DFT results

[r2SCAN+rVV10] P-3m1 La2O2S(01-11) on Pmc21 AlInN2(100) [wurtzite (11-20)]: work of interfacial separation = 1.59 J/m², shortest nearest-neighbor distance across the interface = 1.81 Å, interfacial dipole = -1.52 eV
[r2SCAN+rVV10] P3121 IrGe4(10-11) on Fm-3m ZrN(100): work of interfacial separation = 1.93 J/m², shortest nearest-neighbor distance across the interface = 2.51 Å, ΔΦ (IrGe4 relative to ZrN) = 2.53 eV